Computed values

Task: estimate the DFT-HSE06 result for orthorhombic In3BP4 (Imm2) ((001) plane strained biaxially by +2.4%) (remark: doubtful).
Answer: calculated smallest direct gap 0.824 eV

Task: estimate the GW (G₀W₀@r2SCAN) result for BaSr3O8 (Fmmm) (-3% uniaxial strain along [001], other dimensions held).
Answer: calculated smallest direct gap 5.067 eV

Q: What does WC give for monoclinic Cu2CdSiSe2Te2 (C2)?
A: The calculated smallest direct gap is 0.257 eV.

Q: What does DFT-HSE06 give for Sc2V2AsP3O16 (Cm) (spins alternating (001) planes)?
A: The calculated smallest direct gap is 3.413 eV and the largest spin moment on one atom is 1.873 μB.